First-principles data

otherwise H-covered Si(001)-2×1, band of the antisymmetric Si-H stretch of SiH3 bonded to Si (4 modes per cell) at the reacting site after the step Si2H6(g) → SiH3* + SiH3* (at the two atoms of one dimer (bare Si and bare Si)), 2.4 nm² cell by r2SCAN+rVV10 (remark: the product may have lower forms) => harmonic wavenumber of the band's lowest mode 2207 cm-1, harmonic wavenumber of the band's highest mode 2213 cm-1
α-quartz SiO2(10-10) with 7.6 vicinal silanols per nm², band of the torsion of OH bonded to Si (mixed with the motion of the slab's own bonds; skeletal bend at Si bonded to four O; 5 modes per cell), cell area 1.3 nm² by r2SCAN+rVV10 (remark: such values missed their lab check in r2SCAN+rVV10; less sure, as it couples to atoms that were held) => harmonic wavenumber of the band's lowest mode 784 cm-1, harmonic wavenumber of the band's highest mode 790 cm-1